1. RuSb on 4H-SiC(000-1): DFT-r2SCAN interfacial energy 1.21 J/m2
2. ScP in contact with α-Ga2O3(11-20): DFT-r2SCAN interfacial energy -2.77 J/m2
3. CuTe on F-terminated diamond(111): DFT-r2SCAN interfacial energy -5.22 J/m2
4. MoSi2 in contact with Si(111), with Se segregated at the interface: DFT-r2SCAN interfacial energy 1.58 J/m2
5. GdB2 in contact with 3C-SiC(110): DFT-r2SCAN interfacial energy 1.99 J/m2
6. NiGe on β-Ga2O3(001): DFT-r2SCAN interfacial energy 0.79 J/m2
7. Re on c-BN(110): DFT-r2SCAN interfacial energy 4.08 J/m2
8. SrSi in contact with Si(001), with S segregated at the interface: DFT-r2SCAN interfacial energy -0.01 J/m2
9. YIr2 in contact with SiGe(110): DFT-r2SCAN interfacial energy 0.15 J/m2
10. AuZn in contact with 6H-SiC(0001): DFT-r2SCAN interfacial energy 1.66 J/m2
11. Ta2B on InGaAs2(110): DFT-r2SCAN interfacial energy 1.28 J/m2
12. AuAl2 in contact with GaN(000-1): DFT-r2SCAN interfacial energy 0.99 J/m2
13. HfZn2 in contact with AlN(000-1): DFT-r2SCAN interfacial energy 0.77 J/m2
14. AuGa on SiGe(110): DFT-r2SCAN interfacial energy 0.79 J/m2
15. RhIn in contact with AlGaN2(10-10): DFT-r2SCAN interfacial energy 1.82 J/m2
16. Ni2Si in contact with Si(110), with In segregated at the interface: DFT-r2SCAN interfacial energy 1.07 J/m2
17. AuPb3 in contact with β-Ga2O3(100): DFT-r2SCAN interfacial energy 1.04 J/m2
18. V5Si3 in contact with 3C-SiC(001): DFT-r2SCAN interfacial energy 2.38 J/m2
19. La5Si3 on ZnO(000-1): DFT-r2SCAN interfacial energy -4.00 J/m2
20. Bi in contact with 3C-SiC(001): DFT-r2SCAN interfacial energy 1.57 J/m2
21. Mg2Au on β-Ga2O3(100): DFT-r2SCAN interfacial energy -3.04 J/m2
22. Nb3Rh in contact with In2AsP(110): DFT-r2SCAN interfacial energy 0.37 J/m2
23. VPt2 on CdTe(110): DFT-r2SCAN interfacial energy 0.99 J/m2
24. ZrH in contact with β-Ga2O3(001): DFT-r2SCAN interfacial energy -3.54 J/m2
25. NiSi2 in contact with Si(110), with Mo segregated at the interface: DFT-r2SCAN interfacial energy 0.92 J/m2
26. PtAl2 in contact with 4H-SiC(0001): DFT-r2SCAN interfacial energy 2.08 J/m2
27. Zr3Au on β-Ga2O3(100): DFT-r2SCAN interfacial energy -3.95 J/m2
28. NbPd3 in contact with AlGaN2(000-1): DFT-r2SCAN interfacial energy 1.47 J/m2
29. Ti3Pd5 in contact with Si(111): DFT-r2SCAN interfacial energy -0.16 J/m2
30. Bi in contact with AlGaN2(0001): DFT-r2SCAN interfacial energy 1.46 J/m2
31. NbB2 in contact with AlGaN2(000-1): DFT-r2SCAN interfacial energy 0.27 J/m2
32. Pd2Ga in contact with 4H-SiC(0001): DFT-r2SCAN interfacial energy 1.56 J/m2